First-principles data

Compound  Case  Theory  Remark  Distance from the attacked Ga to the leaving O [Å]  Distance from the attacked Ga to the molecule's N [Å]  Distance from the molecule's N to the transferred H [Å]  Distance from the leaving O to the transferred H [Å]
non-crystalline InGaZnO4  reaction Ga-O + NH3 → Ga-NH2 + H-O of one molecule with one Ga-O bond, at one 2 Å bond picked for a low transition state, with the attacked Ga bonded to 5 O, and the leaving O to 2 Ga and 2 In at angles of 93°, 100° and 121° to the bond, in the product  r²SCAN+rVV10  a learned potential made the glass; other bonds change too; the attacked bond doesn't fully break  2.46  2.04  2.05  0.97